## cubic CaMgO2 in Fd-3m
DFT (PBE) results
energy relative to the P4/mmm ordering: -72.64 meV atom⁻¹

## orthorhombic ZrNbN2 in Imma
DFT (PBE) results
remark: doubtful: it includes the strain energy of another functional's geometry
energy relative to the P4/mmm ordering: -11.93 meV atom⁻¹